[rev-vdW-DF2] TiTaRu2 [Cmmm], neutral Ta vacancy (next to 8 Ru, 4 Ta and 2 Ti), 24-atom cell: average DOS within approximately ±0.4 eV of the Fermi level = 0.479 states/eV per atom